DFT results

Formula & Space group & Method & Vacuum work function [eV] \\
\hline
(100)-oriented Nb₄FeP surface & P4/mcc & r2SCAN & 4.1 \\
(112)-oriented ThPdGa₅ surface & P4/mmm & r2SCAN & 4.0 \\